Calculated properties

r²SCAN predicts that Ca3Au2AgIn3 in P-62m has a V/N of 24 Å^3/atom.

LDA predicts that tetragonal Pt$_3$HgIn$_2$ in No. 123 has a V/N of 17 Å^3/atom.